{"formula": "NbIr₃", "sg": "Pm3̄m", "case": "at 7.5 GPa", "xc": "PBEsol", "C44 [GPa]": 289.6, "isotropic Poisson ratio (VRH)": 0.243, "longitudinal acoustic velocity (polycrystalline average) [km s⁻¹]": 5.992, "aggregate shear-wave velocity VS [km s⁻¹]": 3.491, "Debye temperature from elastic constants [K]": 475.0}
{"formula": "LiNd2AgBi4", "sg": "P-4m2", "xc": "PET-OMat-S (machine-learned potential)", "C44 [GPa]": 28.67}
{"formula": "Cu", "sg": "Fm-3m", "xc": "PBE", "C44 [GPa]": 77.81, "experiment": "C44 75.7 GPa (fcc)"}
{"formula": "LiPdIn₂", "sg": "Fm3̄m", "xc": "vdW-DF", "C44 [GPa]": 33.68, "isotropic Poisson ratio (VRH)": 0.345, "longitudinal acoustic velocity (polycrystalline average) [km s⁻¹]": 3.260, "aggregate shear-wave velocity VS [km s⁻¹]": 1.584, "Debye temperature from elastic constants [K]": 195.7}
{"formula": "TiMoN₂", "sg": "P6̄m2", "xc": "PET-MAD-S 1.6 (machine-learned potential)", "C44 [GPa]": 200.4, "isotropic Poisson ratio (VRH)": 0.330, "longitudinal acoustic velocity (polycrystalline average) [km s⁻¹]": 7.962, "aggregate shear-wave velocity VS [km s⁻¹]": 4.012, "Debye temperature from elastic constants [K]": 625.5}
{"formula": "InBNP", "sg": "P3m1", "xc": "PBE", "C44 [GPa]": 47.99}
{"formula": "CdZnSn2O6", "sg": "R3", "xc": "MACE-MPA-0+D3(BJ) (machine-learned potential)", "C44 [GPa]": 25.43, "isotropic Poisson ratio (VRH)": 0.363, "longitudinal acoustic velocity (polycrystalline average) [km s⁻¹]": 5.405, "aggregate shear-wave velocity VS [km s⁻¹]": 2.507, "Debye temperature from elastic constants [K]": 363.5}
{"formula": "Ir₂Ni₂GeSi", "sg": "P6̄m2", "xc": "MACE-MPA-0 (machine-learned potential)", "C44 [GPa]": 68.36}